Crystal  Case  Method  Remark  Result
H-terminated Ge(100)-(2×1) (one H per dimer atom)  C atom (in C4H10AlO; bonded to 3 H and Al) of the adsorbed product of the step Ge-H* + AlMe2(OiPr) → Ge-AlMe(OiPr)* + CH4, coverage 0.78 per nm²  r²SCAN ΔSCF on r²SCAN+rVV10 geometries  not checked against measurements; the product may have lower forms  C 1s BE shift from the gas-phase DMAI value for C with bonds to 3 H and Al -1.22 eV; initial-state part of the C 1s shift (relative to C bonded to 3 H and Al in gaseous AlMe2(OiPr)) 0.46 eV; screening part of the C 1s XPS binding-energy shift relative to C bonded to 3 H and one Al in gas-phase DMAI -1.68 eV
pristine (001) facet of m-HfO2  C atom (in C2H5O; bonded to 2 H, O and C) of reacted Si(OEt)4 (split into C6H15O3Si (on Hf and O) and C2H5O (on Hf)), coverage 0.95 per nm²  PBEsol ΔSCF on r²SCAN+rVV10 geometries  not checked against measurements; the surface is metastable, as it has a lower form; other products may be lower  ΔEB(C 1s) relative to gas-phase tetraethyl orthosilicate (C bonded to 2 H, O and C) -0.24 eV
low-cristobalite SiO2 (101) facet terminated by single silanols at 4.9/nm²  C atom (in C9H16HfN2; bonded to H, 2 C and Hf; one of 5 alike) of the adsorbed product of the step O-Hf(C5H5)(NMe2)2* + H → O-Hf(C5H5)(NMe2)(NMeCH2)* + H2 (earlier: HfCp(NMe2)3 binds at O-H and loses NMe2 as HNMe2), coverage 0.61 per nm²  r²SCAN ΔSCF on r²SCAN+rVV10 geometries  not checked against measurements; the product may have lower forms  C 1s core-level shift with respect to C bound to H, 2 C and Hf in gas-phase CpHf(NMe2)3 0.22 eV
bare Cu(111)  C atom (in a molecule with no bond to the surface; bonded to 2 H and 2 C) of intact adsorbed Si(nPr)Cl3, coverage 1.14 per nm²  r²SCAN ΔSCF on r²SCAN+rVV10 geometries  not checked against measurements; at best metastable, as a reacted form is lower  core-level C 1s binding-energy shift (relative to C bonded to 2 H and 2 C in gaseous Si(nPr)Cl3, after adding the adsorbate-free surface's work function) -1.13 eV; initial-state part of the C 1s shift (relative to C bonded to 2 H and 2 C in gaseous Si(nPr)Cl3, after adding the adsorbate-free surface's work function) 0.51 eV; final-state (screening) part of the C 1s shift (relative to C bonded to 2 H and 2 C in gaseous Si(nPr)Cl3, after adding the adsorbate-free surface's work function) -1.64 eV
a-Al2O3 (7.2 OH/nm²)  C atom (in C16H41HfN4; bonded to 2 H, N and C; C-N 1.47 Å, C-C 1.53 Å) of reacted Hf(NEt2)4 (turned into C16H41HfN4 (with H from the slab, on O)), coverage 0.45 per nm²  PBEsol ΔSCF on r²SCAN+rVV10 geometries  not checked against measurements; one small patch, and a learned potential made the glass; the surface is metastable, as it has a lower form; other products may be lower  core-level C 1s binding-energy shift (relative to C bonded to 2 H, N and C in gaseous Hf(NEt2)4, a mean over 8 such atoms) -0.61 eV
clean W(110) surface  C atom (bonded to H and 2 C, and to W of the surface; one of 2 alike) of intact adsorbed (benzene)(1,3-cyclohexadiene)ruthenium, coverage 0.88 per nm²  PBEsol ΔSCF on r²SCAN+rVV10 geometries  not checked against measurements; partly dissociated, with a bond stretched by over 18%  core-level C 1s binding-energy shift (relative to C bonded to H, 2 C and Ru in gaseous Ru(C6H6)(chd), a mean over 6 such atoms, after adding the adsorbate-free surface's work function) -1.67 eV
hydroxylated anatase TiO2(001), with 4.7 terminal OH per nm²  C atom (in C6H18N3Zr; bonded to 3 H and N; one of 6 alike) of the adsorbed product of the step O-H* + Zr(NMe2)4 → O-Zr(NMe2)3* + HNMe2, coverage 0.78 per nm²  HSE06 ΔSCF on r²SCAN+rVV10 geometries  not checked against measurements; the real surface's full reconstruction is left out; the product may have lower forms  C 1s chemical shift relative to C bonded to 3 H and N in gaseous tetrakis(dimethylamido)zirconium, averaged over 8 such atoms -0.09 eV
clean Ru(0001) surface  C atom (bonded to H and 2 C, and to Ru of the surface; C-C 1.44 to 1.45 Å, C-surface Ru 2.42 Å) of intact adsorbed Mo(C6H6)2, coverage 0.99 per nm²  RPBE ΔSCF on r²SCAN+rVV10 geometries  not checked against measurements; partly dissociated, with a bond stretched by over 18%; at best metastable, as a reacted form is lower  core-level C 1s binding-energy shift (relative to C bonded to H, 2 C and Mo in gaseous Mo(C6H6)2, after adding the adsorbate-free surface's work function) -0.51 eV